First-principles data

Crystal & Space group & System & Theory & Cell length a [Å] & Lattice constant c [Å] & ⟨d⟩ from the doped site to its 4 NNs [Å] & Relative change in mean atomic volume [%] \\
\hline
WN & No. 186 & P-for-N substitution (P$_{\mathrm{N}}$), 1 of 18 replaced & DFT (PBEsol) & 2.919 & 6.373 & 2.504 & 1.840 \\